Relaxed structures from a DFT study of interstitial H near the interface of Al2O3 on 4H-SiC(0001)

They can include metastable forms and reference structures, such as a clean host or a free molecule. Learned potentials proposed many of the starting structures, and made any amorphous part.

A periodic cell (Al50C75H5O81Si75, charge -1), relaxed in r2SCAN:
286
Lattice="11.0974 0 0 -0.4268 11.0892 0 0.2194 0.2714 24.2736" pbc="T T T"
C 8.162 0.779 0.163
C 7.315 3.739 0.221
C 4.272 4.43 0.183
C 6.484 6.647 0.223
C 0.433 8.21 0.208
C 5.577 9.62 0.184
C 0.045 0.099 0.296
C 5.168 1.511 0.322
C 10.33 3.093 0.299
C 3.42 7.506 0.293
C 8.675 8.916 0.266
C 2.585 10.475 0.299
C 2.202 2.33 0.402
C 1.276 5.23 0.366
C 9.458 5.981 0.45
Si 6.483 0.257 0.809
Si 8.6 2.512 0.808
Si 5.614 3.267 0.835
Si 4.738 6.182 0.761
Si 6.887 8.392 0.784
Si 0.447 1.844 0.912
Si 7.727 5.436 0.902
Si 1.692 7.009 0.864
Si 3.919 9.201 0.905
Si 0.863 9.9 0.882
Si 8.985 10.683 0.864
Si 3.488 1.071 0.993
Si 2.625 4.054 1.003
Si 9.909 7.699 0.99
Si 10.701 4.742 1.073
C 6.457 0.291 2.739
C 4.731 6.221 2.711
C 6.901 8.435 2.716
C 3.467 1.056 2.839
C 0.486 1.798 2.806
C 8.591 2.518 2.751
C 5.596 3.265 2.755
C 7.727 5.468 2.798
C 1.741 6.963 2.78
C 3.885 9.2 2.784
C 0.906 9.925 2.781
C 9.02 10.665 2.77
C 2.609 4.024 2.855
C 10.714 4.746 2.907
C 9.877 7.707 2.851
Si 1.75 0.555 3.428
Si 9.86 1.3 3.408
Si 6.884 2.024 3.373
Si 3.908 2.788 3.437
Si 8.99 4.232 3.442
Si 6.013 4.991 3.389
Si 3.041 5.758 3.417
Si 8.155 7.2 3.408
Si 5.181 7.943 3.358
Si 2.179 8.688 3.41
Si 10.293 9.44 3.424
Si 7.31 10.159 3.38
Si 4.338 10.906 3.42
Si 0.903 3.511 3.472
Si 0.053 6.478 3.471
C 1.755 0.551 5.319
C 9.864 1.298 5.311
C 6.875 2.027 5.287
C 3.896 2.775 5.325
C 0.907 3.507 5.349
C 9.001 4.243 5.332
C 6.015 4.993 5.295
C 3.039 5.74 5.316
C 0.053 6.472 5.35
C 8.154 7.208 5.307
C 5.173 7.945 5.276
C 2.184 8.684 5.31
C 10.295 9.436 5.316
C 7.305 10.158 5.287
C 4.321 10.902 5.31
Si 6.455 0.301 5.919
Si 3.465 1.045 5.932
Si 0.475 1.78 5.946
Si 8.574 2.52 5.936
Si 5.607 3.268 5.926
Si 2.617 4.01 5.945
Si 7.723 5.484 5.931
Si 4.747 6.227 5.929
Si 9.861 7.708 5.936
Si 6.874 8.438 5.923
Si 3.895 9.175 5.926
Si 0.905 9.914 5.938
Si 9.008 10.661 5.927
Si 10.715 4.74 5.954
Si 1.76 6.963 5.951
C 6.445 0.296 7.808
C 3.464 1.045 7.817
C 0.479 1.776 7.831
C 8.57 2.519 7.827
C 5.609 3.271 7.816
C 2.616 4.004 7.832
C 10.716 4.736 7.838
C 7.732 5.488 7.816
C 4.747 6.224 7.823
C 1.759 6.951 7.837
C 9.862 7.707 7.815
C 6.869 8.436 7.815
C 3.889 9.174 7.824
C 0.908 9.904 7.824
C 9.005 10.659 7.814
Si 8.139 0.789 8.447
Si 5.176 1.541 8.432
Si 10.282 3.002 8.447
Si 8.575 8.932 8.448
Si 10.722 11.132 8.444
Si 2.191 2.276 8.454
Si 7.309 3.778 8.466
Si 4.327 4.497 8.451
Si 1.329 5.225 8.468
Si 9.437 5.987 8.453
Si 6.457 6.71 8.465
Si 3.465 7.45 8.463
Si 0.472 8.177 8.459
Si 5.596 9.663 8.466
Si 2.61 10.412 8.457
C 8.117 0.781 10.342
C 5.174 1.551 10.304
C 10.269 2.986 10.33
C 4.324 4.489 10.348
C 9.452 6 10.325
C 8.57 8.937 10.326
C 10.725 11.116 10.329
C 2.196 2.28 10.364
C 7.316 3.796 10.383
C 1.326 5.205 10.374
C 6.462 6.703 10.353
C 3.454 7.443 10.363
C 0.48 8.162 10.353
C 5.585 9.656 10.374
C 2.608 10.42 10.361
Si 0.474 1.761 10.913
Si 8.55 2.502 10.906
Si 5.614 3.265 10.94
Si 8.994 10.655 10.918
Si 6.404 0.297 10.986
Si 3.485 1.061 10.961
Si 2.621 4.002 10.958
Si 10.687 4.727 10.953
Si 7.782 5.539 11.044
Si 4.76 6.219 10.96
Si 1.749 6.92 10.975
Si 9.854 7.721 10.968
Si 6.871 8.422 11.008
Si 3.877 9.165 10.966
Si 0.905 9.881 10.959
H 0.507 1.714 12.387
O 10.576 4.669 12.536
H 4.727 6.192 12.452
O 6.183 0.359 12.618
O 3.623 1.142 12.635
O 8.424 2.44 12.566
O 5.59 3.185 12.612
O 2.763 4.012 12.64
O 1.829 6.871 12.639
O 9.745 7.892 12.621
O 6.908 8.283 12.607
O 3.763 9.254 12.617
O 0.888 9.682 12.603
O 9.066 10.733 12.552
O 8 5.697 12.676
Al 4.252 10.827 13.488
Al 3.978 2.877 13.581
Al 8.111 7.424 13.568
Al 9.34 4.113 13.664
Al 1.999 8.482 13.687
Al 10.169 9.43 13.701
Al 9.564 1.045 13.759
Al 6.894 2.347 13.753
Al 2.551 5.423 13.94
O 10.32 2.625 14.128
O 10.497 11.127 14.401
O 7.958 1.02 14.607
O 5.111 1.909 14.634
O 7.724 3.763 14.59
O 8.694 8.905 14.616
O 2.711 10.148 14.591
O 3.924 4.381 14.741
O 2.879 7.081 14.733
O 2.052 1.72 14.837
O 0.461 8.732 14.768
Al 1.114 11.088 14.86
Al 0.704 2.822 15.041
O 1.253 4.568 14.955
O 9.75 5.23 15.051
O 5.166 10.413 15.112
O 7.611 6.814 15.239
Al 7.919 5.126 15.739
Al 6.673 11.167 15.773
Al 0.121 5.5 15.983
Al 3.834 9.597 16.058
Al 8.14 8.377 16.223
Al 4.725 1.389 16.263
Al 4.434 4.396 16.43
Al 2.836 7.156 16.496
O 10.976 2.389 16.612
O 0.971 6.888 16.634
Al 0.372 8.618 16.598
O 0.612 10.688 16.59
O 6.227 4.369 16.751
O 4.528 7.981 16.829
O 2.312 8.878 16.824
O 6.388 1.381 16.871
O 7.348 9.991 16.881
O 3.483 11.107 17.003
O 4.032 2.779 17.147
O 9.705 8.469 17.132
O 8.879 5.061 17.316
O 3.242 5.527 17.273
Al 0.251 0.947 17.552
O 0.334 4.701 17.63
Al 6.844 2.93 17.709
Al 10.035 3.558 17.74
O 7.284 7.438 17.715
Al 1.933 10.431 17.842
O 8.533 2.613 18.052
Al 5.618 7.751 18.221
O 1.86 1.082 18.364
Al 1.859 5.171 18.423
Al 8.632 6.466 18.369
O 9.676 11.177 18.475
Al 3.257 2.125 18.598
O 0.586 9.075 18.608
Al 7.105 10.281 18.664
O 5.533 9.452 18.89
Al 9.894 9.093 18.962
O 10.64 2.569 19.188
O 2.345 3.556 19.212
Al 9.14 1.392 19.343
O 6.132 3.466 19.347
O 2.724 9.964 19.318
O 9.823 7.252 19.394
O 7.372 0.784 19.451
O 4.58 1.182 19.467
O 5.345 6.453 19.541
O 8.189 9.312 19.604
O 1.676 6.422 19.687
Al 4.318 10.465 19.674
O 8.124 5.526 19.771
Al 1.763 8.434 19.859
Al 6.475 5.109 19.984
Al 0.976 2.834 20.126
Al 5.825 2.085 20.473
O 3.337 8.111 20.654
Al 9.442 6.375 20.936
O 10.217 9.663 20.944
O 1.512 1.359 21.025
O 9.625 1.032 21.084
Al 4.411 6.892 21.099
O 0.615 4.158 21.204
Al 8.507 9.257 21.413
O 4.516 10.32 21.435
Al 1.466 5.799 21.451
O 1.372 9.221 21.525
Al 10.746 11.316 21.476
O 4.338 2.575 21.58
O 3.396 5.468 21.623
O 7.068 2.298 21.744
O -0.024 6.934 21.701
O 8.267 7.474 21.701
O 6.476 5.118 21.801
O 5.719 7.878 21.886
O 9.258 4.926 22.047
O 7.282 10.433 21.981
Al 2.938 1.452 22.146
Al 3.038 9.347 22.062
Al 8.332 1.103 22.383
Al 7.81 3.856 22.506
Al 0.004 8.569 22.518
Al 5.791 9.631 22.482
H 9.15 2.737 22.597
Al 3.924 4.069 22.628
Al 6.907 6.764 22.559
Al 10.733 4.129 22.745
O 0.374 0.436 23.139
O 3.486 8.034 23.141
O 9.383 9.192 23.128
O 2.771 10.982 23.052
O 2.582 2.826 23.201
O 1.167 5.246 23.224
H 5.367 1.766 23.501
H 9.741 6.284 23.637

A periodic cell (Al50C75H5O81Si75, charge -1), relaxed in r2SCAN:
286
Lattice="11.0974 0 0 -0.4268 11.0892 0 0.2194 0.2714 24.2736" pbc="T T T"
C 8.165 0.789 0.123
C 10.297 3.089 0.241
C 7.299 3.74 0.217
C 4.268 4.434 0.173
C 6.472 6.651 0.222
C 0.426 8.22 0.209
C 5.568 9.62 0.189
C 0.049 0.069 0.276
C 5.162 1.512 0.319
C 1.27 5.215 0.331
C 3.415 7.509 0.291
C 8.654 8.911 0.268
C 2.584 10.473 0.303
C 2.201 2.328 0.353
C 9.443 5.984 0.423
Si 6.473 0.259 0.803
Si 0.432 1.84 0.845
Si 8.599 2.52 0.791
Si 5.596 3.267 0.838
Si 4.728 6.182 0.762
Si 1.679 7.003 0.841
Si 6.875 8.393 0.796
Si 7.721 5.445 0.896
Si 3.91 9.201 0.915
Si 0.866 9.894 0.897
Si 8.987 10.677 0.852
Si 3.477 1.071 0.984
Si 2.617 4.049 0.98
Si 10.68 4.73 1.02
Si 9.901 7.697 0.976
C 6.456 0.29 2.729
C 8.582 2.513 2.732
C 4.724 6.217 2.708
C 6.891 8.431 2.72
C 3.461 1.055 2.83
C 0.48 1.788 2.76
C 5.589 3.263 2.752
C 2.603 4.016 2.834
C 7.72 5.465 2.789
C 1.735 6.955 2.763
C 9.869 7.701 2.84
C 3.879 9.196 2.788
C 0.905 9.918 2.787
C 9.011 10.661 2.756
C 10.708 4.739 2.869
Si 1.743 0.553 3.416
Si 9.857 1.297 3.388
Si 6.879 2.023 3.367
Si 3.899 2.786 3.431
Si 0.893 3.503 3.443
Si 8.988 4.229 3.425
Si 6.007 4.989 3.387
Si 3.031 5.75 3.406
Si 8.15 7.197 3.405
Si 5.173 7.938 3.362
Si 2.173 8.678 3.409
Si 10.287 9.433 3.417
Si 7.304 10.155 3.377
Si 4.331 10.905 3.415
Si 0.046 6.468 3.453
C 1.748 0.55 5.309
C 9.86 1.296 5.295
C 6.869 2.024 5.28
C 3.89 2.773 5.319
C 0.9 3.502 5.328
C 8.997 4.24 5.318
C 6.01 4.99 5.291
C 3.032 5.735 5.306
C 0.047 6.466 5.335
C 8.147 7.204 5.302
C 5.166 7.94 5.276
C 2.177 8.678 5.307
C 10.287 9.432 5.308
C 7.299 10.156 5.282
C 4.315 10.901 5.304
Si 6.449 0.299 5.917
Si 3.458 1.044 5.928
Si 0.469 1.778 5.937
Si 8.569 2.518 5.927
Si 5.601 3.265 5.923
Si 2.608 4.006 5.938
Si 10.71 4.736 5.943
Si 7.718 5.479 5.926
Si 4.739 6.222 5.927
Si 1.753 6.956 5.946
Si 9.856 7.703 5.929
Si 6.868 8.434 5.92
Si 3.888 9.171 5.924
Si 0.898 9.911 5.932
Si 9.002 10.659 5.92
C 6.438 0.295 7.805
C 3.457 1.043 7.813
C 0.473 1.775 7.824
C 8.563 2.518 7.821
C 5.602 3.268 7.814
C 2.608 4.001 7.828
C 10.711 4.733 7.83
C 7.727 5.484 7.813
C 4.74 6.22 7.82
C 1.752 6.947 7.832
C 9.857 7.704 7.809
C 6.864 8.434 7.811
C 3.883 9.172 7.821
C 0.901 9.902 7.818
C 8.999 10.658 7.807
Si 8.133 0.788 8.444
Si 5.169 1.539 8.433
Si 10.275 3 8.444
Si 8.57 8.93 8.444
Si 10.715 11.131 8.44
Si 2.184 2.275 8.454
Si 7.302 3.775 8.467
Si 4.319 4.493 8.453
Si 1.322 5.221 8.468
Si 9.432 5.984 8.451
Si 6.451 6.707 8.462
Si 3.458 7.447 8.461
Si 0.467 8.175 8.455
Si 5.59 9.661 8.464
Si 2.604 10.411 8.455
C 8.111 0.782 10.34
C 5.167 1.55 10.306
C 10.261 2.986 10.326
C 9.447 5.999 10.324
C 6.456 6.702 10.35
C 0.474 8.161 10.349
C 8.565 8.937 10.322
C 10.719 11.116 10.325
C 2.19 2.278 10.367
C 7.308 3.794 10.389
C 4.318 4.486 10.353
C 1.32 5.203 10.377
C 3.447 7.441 10.359
C 5.579 9.654 10.37
C 2.602 10.419 10.359
Si 0.465 1.761 10.912
Si 8.544 2.501 10.912
Si 8.987 10.655 10.917
Si 6.397 0.295 10.987
Si 3.479 1.058 10.967
Si 5.606 3.261 10.952
Si 2.615 4.001 10.969
Si 10.68 4.725 10.955
Si 7.776 5.54 11.047
Si 4.754 6.219 10.96
Si 1.743 6.92 10.98
Si 9.849 7.721 10.968
Si 6.866 8.422 11.006
Si 3.872 9.162 10.964
Si 0.9 9.88 10.957
H 0.489 1.718 12.387
O 10.567 4.66 12.538
H 4.725 6.195 12.451
O 6.177 0.354 12.617
O 3.619 1.136 12.641
O 8.425 2.437 12.573
O 5.579 3.175 12.626
O 1.823 6.877 12.642
O 9.739 7.897 12.62
O 6.906 8.289 12.605
O 3.763 9.247 12.613
O 0.883 9.685 12.598
O 9.055 10.734 12.55
O 2.76 4.01 12.653
O 7.991 5.707 12.677
Al 4.256 10.813 13.496
Al 3.96 2.859 13.607
Al 8.106 7.431 13.572
Al 9.347 4.11 13.682
Al 1.994 8.478 13.693
Al 10.165 9.436 13.698
Al 9.554 1.049 13.762
Al 6.888 2.353 13.768
Al 2.542 5.408 13.969
O 10.313 2.623 14.158
O 10.492 11.134 14.391
O 7.947 1.023 14.615
O 7.722 3.769 14.602
O 8.696 8.91 14.625
O 2.713 10.142 14.586
O 5.102 1.898 14.664
O 2.046 1.718 14.841
O 3.906 4.362 14.776
O 2.87 7.067 14.751
O 0.458 8.751 14.765
Al 1.108 11.08 14.856
O 1.241 4.56 14.982
Al 0.696 2.815 15.076
O 9.751 5.236 15.061
O 5.188 10.37 15.098
O 7.612 6.822 15.247
Al 7.934 5.138 15.746
Al 6.661 11.163 15.779
Al 0.115 5.496 16.018
Al 3.844 9.582 16.049
Al 8.149 8.384 16.236
Al 4.713 1.419 16.312
Al 4.404 4.395 16.474
Al 2.81 7.145 16.521
O 0.944 6.907 16.622
Al 0.368 8.634 16.599
O 0.591 10.682 16.584
O 10.979 2.4 16.66
O 6.21 4.373 16.771
O 4.526 7.974 16.843
O 2.311 8.879 16.818
O 6.392 1.386 16.896
O 7.362 10.01 16.901
O 3.505 11.092 16.983
O 4.01 2.786 17.214
O 9.705 8.469 17.156
O 8.883 5.059 17.329
O 3.21 5.52 17.319
Al 0.256 0.943 17.582
Al 6.863 2.947 17.704
O 0.337 4.723 17.679
O 7.305 7.438 17.727
Al 10.059 3.562 17.807
Al 1.947 10.449 17.814
O 8.544 2.613 18.091
Al 5.638 7.769 18.212
O 1.879 1.065 18.325
Al 8.659 6.469 18.386
Al 1.846 5.161 18.529
O 9.658 11.211 18.524
O 0.593 9.106 18.608
Al 3.214 2.141 18.684
Al 7.135 10.302 18.687
O 5.563 9.469 18.899
Al 9.92 9.07 18.99
O 10.641 2.589 19.28
O 2.313 3.545 19.331
O 2.75 9.978 19.283
Al 9.157 1.436 19.404
O 6.184 3.462 19.363
O 9.854 7.231 19.425
O 7.354 0.806 19.54
O 4.596 1.193 19.494
O 5.376 6.457 19.521
O 8.204 9.297 19.615
O 1.75 6.567 19.659
Al 4.333 10.475 19.672
O 8.16 5.499 19.782
Al 1.82 8.471 19.82
Al 6.499 5.115 19.958
Al 0.887 2.926 20.37
Al 5.942 2.046 20.453
O 3.412 8.176 20.646
O 0.559 4.564 20.947
O 1.64 1.301 20.983
Al 9.508 6.282 20.955
O 10.222 9.689 20.964
Al 4.441 6.909 21.054
O 9.582 1.034 21.165
Al 1.485 5.975 21.442
Al 8.522 9.183 21.413
O 4.525 10.364 21.444
Al 11.203 0.285 21.46
O 1.4 9.189 21.498
O 4.47 2.583 21.604
O 3.431 5.513 21.606
O 8.299 7.387 21.698
O 7.234 2.335 21.789
O 6.455 5.143 21.792
O -0.05 6.992 21.775
H 11.145 2.579 21.941
O 5.742 7.881 21.864
O 9.258 4.702 22.042
O 7.255 10.344 21.971
Al 3.056 1.431 22.099
Al 3.043 9.363 22.057
Al 8.264 0.919 22.377
Al 7.682 3.958 22.523
Al -0.004 8.665 22.517
Al 5.749 9.595 22.496
Al 10.883 4.047 22.617
Al 3.944 4.092 22.6
Al 6.907 6.784 22.564
O 2.632 2.806 23.149
O 3.525 8.068 23.142
O 9.328 9.15 23.129
O 2.794 10.975 23.064
O -0.024 11.252 23.127
O 1.233 5.199 23.169
H 5.36 1.78 23.499
H 9.735 6.282 23.611

A periodic cell (Al50C75H5O81Si75, charge -1), relaxed in r2SCAN:
286
Lattice="11.0974 0 0 -0.4268 11.0892 0 0.2194 0.2714 24.2736" pbc="T T T"
C 8.124 0.771 0.072
C 0.082 0.006 0.199
C 10.322 3.108 0.163
C 7.316 3.718 0.219
C 4.266 4.421 0.174
C 6.475 6.639 0.223
C 0.432 8.183 0.214
C 5.573 9.607 0.177
C 5.152 1.503 0.313
C 3.418 7.495 0.277
C 8.663 8.913 0.263
C 2.588 10.456 0.293
C 2.172 2.313 0.384
C 1.288 5.227 0.377
C 9.446 5.973 0.426
Si 6.469 0.251 0.786
Si 8.652 2.454 0.809
Si 5.606 3.254 0.834
Si 4.729 6.17 0.76
Si 6.888 8.388 0.791
Si 9.009 10.724 0.843
Si 0.365 1.785 0.854
Si 7.721 5.422 0.897
Si 1.693 6.998 0.871
Si 3.917 9.188 0.9
Si 0.875 9.867 0.889
Si 3.467 1.063 0.982
Si 2.616 4.027 0.998
Si 10.692 4.725 1.036
Si 9.897 7.693 0.984
H 9.862 1.311 1.437
C 6.463 0.285 2.719
C 5.586 3.257 2.748
C 4.726 6.211 2.705
C 6.89 8.422 2.714
C 3.47 1.043 2.828
C 0.521 1.791 2.779
C 8.559 2.541 2.756
C 2.61 4.015 2.846
C 7.721 5.464 2.788
C 1.743 6.954 2.779
C 9.874 7.686 2.842
C 3.883 9.188 2.776
C 0.907 9.91 2.781
C 9.006 10.613 2.763
C 10.708 4.721 2.875
Si 9.862 1.289 3.31
Si 1.753 0.548 3.416
Si 6.878 2.022 3.365
Si 3.902 2.777 3.428
Si 0.906 3.49 3.45
Si 8.98 4.227 3.434
Si 6.01 4.982 3.381
Si 3.039 5.745 3.41
Si 8.15 7.193 3.401
Si 5.177 7.931 3.354
Si 2.178 8.678 3.409
Si 10.286 9.421 3.417
Si 7.309 10.143 3.371
Si 4.341 10.898 3.405
Si 0.051 6.458 3.453
C 1.755 0.541 5.309
C 9.864 1.289 5.27
C 6.87 2.017 5.28
C 3.894 2.766 5.316
C 0.905 3.499 5.333
C 9.002 4.239 5.323
C 6.014 4.984 5.287
C 3.039 5.73 5.309
C 0.052 6.46 5.335
C 8.151 7.2 5.3
C 5.171 7.935 5.271
C 2.184 8.675 5.307
C 10.295 9.425 5.308
C 7.3 10.15 5.28
C 4.321 10.894 5.299
Si 6.454 0.293 5.911
Si 3.463 1.036 5.921
Si 0.465 1.769 5.921
Si 8.581 2.505 5.91
Si 5.606 3.258 5.917
Si 2.612 3.999 5.933
Si 10.714 4.73 5.942
Si 7.724 5.476 5.922
Si 4.746 6.218 5.922
Si 1.759 6.952 5.941
Si 9.861 7.699 5.925
Si 6.873 8.432 5.915
Si 3.894 9.167 5.918
Si 0.904 9.906 5.929
Si 9.009 10.662 5.903
C 6.444 0.29 7.802
C 3.464 1.038 7.81
C 0.478 1.77 7.816
C 8.571 2.512 7.812
C 5.609 3.264 7.809
C 2.615 3.997 7.824
C 10.717 4.73 7.829
C 7.733 5.482 7.809
C 4.747 6.218 7.817
C 1.759 6.944 7.83
C 9.863 7.7 7.807
C 6.869 8.43 7.81
C 3.889 9.169 7.819
C 0.908 9.898 7.818
C 9.005 10.654 7.8
Si 8.141 0.784 8.434
Si 5.176 1.535 8.425
Si 2.189 2.27 8.442
Si 10.282 2.995 8.433
Si 4.326 4.491 8.441
Si 9.438 5.981 8.444
Si 0.473 8.172 8.45
Si 8.576 8.929 8.436
Si 10.721 11.128 8.431
Si 7.313 3.771 8.452
Si 1.329 5.218 8.458
Si 6.458 6.704 8.457
Si 3.465 7.445 8.455
Si 5.596 9.658 8.459
Si 2.61 10.408 8.45
C 8.118 0.778 10.335
C 5.175 1.548 10.3
C 10.27 2.983 10.319
C 4.327 4.485 10.34
C 9.456 5.998 10.319
C 6.465 6.699 10.349
C 0.482 8.16 10.348
C 8.572 8.934 10.319
C 10.726 11.114 10.319
C 2.197 2.276 10.359
C 7.321 3.793 10.374
C 1.329 5.202 10.366
C 3.455 7.439 10.357
C 5.585 9.651 10.371
C 2.609 10.42 10.359
Si 0.473 1.758 10.903
Si 8.554 2.499 10.896
Si 5.62 3.263 10.925
Si 2.623 4 10.949
Si 10.691 4.724 10.942
Si 8.995 10.653 10.909
Si 6.404 0.293 10.98
Si 3.487 1.062 10.958
Si 7.787 5.536 11.037
Si 4.762 6.215 10.952
Si 1.75 6.917 10.968
Si 9.857 7.72 10.962
Si 6.873 8.419 11.001
Si 3.876 9.161 10.961
Si 0.905 9.881 10.95
H 0.499 1.712 12.379
H 4.726 6.186 12.444
O 10.591 4.668 12.528
O 9.071 10.737 12.546
O 6.182 0.35 12.614
O 3.63 1.153 12.638
O 8.434 2.439 12.562
O 5.605 3.193 12.601
O 2.771 4.017 12.634
O 1.83 6.871 12.635
O 9.749 7.898 12.618
O 6.913 8.283 12.602
O 3.753 9.253 12.616
O 0.886 9.687 12.598
O 8.013 5.694 12.672
Al 4.25 10.83 13.479
Al 4.005 2.902 13.565
Al 8.12 7.432 13.561
Al 9.565 1.061 13.745
Al 6.904 2.364 13.75
Al 9.35 4.129 13.654
Al 2.009 8.495 13.675
Al 10.169 9.446 13.689
Al 2.551 5.434 13.927
O 10.32 2.639 14.139
O 10.488 11.139 14.402
O 7.962 1.034 14.605
O 5.133 1.947 14.638
O 7.735 3.776 14.588
O 8.702 8.916 14.617
O 2.717 10.159 14.595
O 3.932 4.401 14.732
O 2.881 7.096 14.727
O 0.471 8.769 14.774
O 2.038 1.71 14.867
Al 1.102 11.08 14.865
O 1.261 4.572 14.959
O 9.76 5.253 15.039
Al 0.702 2.825 15.054
O 5.164 10.449 15.125
O 7.616 6.829 15.234
Al 7.935 5.145 15.724
Al 6.684 11.185 15.777
Al 0.13 5.512 15.978
Al 3.831 9.622 16.061
Al 8.148 8.393 16.222
Al 4.737 1.401 16.256
Al 4.439 4.412 16.42
Al 2.841 7.176 16.487
O 10.964 2.409 16.636
O 0.976 6.905 16.625
Al 0.373 8.633 16.604
O 0.592 10.698 16.607
O 6.231 4.392 16.752
O 4.533 8.009 16.823
O 2.316 8.898 16.838
O 6.399 1.393 16.889
O 7.37 10.022 16.894
O 3.475 11.133 17.009
O 4.046 2.794 17.142
O 9.705 8.474 17.146
O 8.888 5.071 17.303
O 3.25 5.548 17.266
Al 0.239 0.96 17.563
O 0.343 4.723 17.635
Al 6.849 2.957 17.696
O 7.29 7.447 17.706
Al 10.037 3.585 17.756
Al 1.927 10.459 17.844
O 8.53 2.638 18.083
Al 5.629 7.783 18.209
O 1.852 1.112 18.372
Al 1.873 5.19 18.418
Al 8.634 6.472 18.358
O 9.664 11.249 18.545
Al 3.276 2.135 18.592
O 0.585 9.076 18.604
Al 7.129 10.317 18.681
O 5.546 9.491 18.878
Al 9.905 9.059 18.989
O 10.628 2.641 19.243
O 2.371 3.575 19.205
O 6.147 3.467 19.349
O 2.701 10.011 19.334
Al 9.148 1.476 19.405
O 9.83 7.224 19.403
O 7.38 0.816 19.539
O 4.603 1.194 19.468
O 5.362 6.465 19.513
O 8.184 9.286 19.592
O 8.131 5.497 19.749
O 1.696 6.465 19.672
Al 4.313 10.472 19.675
Al 1.792 8.432 19.825
Al 6.472 5.119 19.952
Al 1.003 2.874 20.131
Al 5.903 2.067 20.462
O 3.397 8.144 20.591
Al 9.439 6.292 20.922
O 10.196 9.685 20.907
O 1.503 1.393 21.049
Al 4.428 6.899 21.066
O 9.625 1.159 21.21
O 0.671 4.234 21.172
Al 11.159 0.247 21.441
Al 1.506 5.86 21.436
Al 8.509 9.172 21.402
O 4.518 10.332 21.433
O 1.376 9.097 21.496
O 4.413 2.563 21.594
O 3.424 5.477 21.587
O 11.019 6.879 21.735
O 8.258 7.385 21.673
O 7.206 2.349 21.765
O 6.443 5.143 21.78
O 5.726 7.879 21.86
O 7.259 10.353 21.932
O 9.242 4.71 21.997
Al 3.026 9.338 22.045
Al 2.983 1.444 22.138
Al 8.238 0.935 22.369
Al 7.663 3.955 22.535
Al -0.005 8.6 22.547
Al 5.756 9.598 22.49
Al 3.921 4.072 22.622
Al 6.883 6.779 22.573
Al 10.843 4.266 22.727
O 2.78 10.964 23.037
O 3.505 8.031 23.118
O 9.33 9.105 23.105
O 0.044 11.106 23.065
O 2.591 2.821 23.169
O 1.253 5.288 23.211
H 5.349 1.769 23.492
H 9.713 6.303 23.612
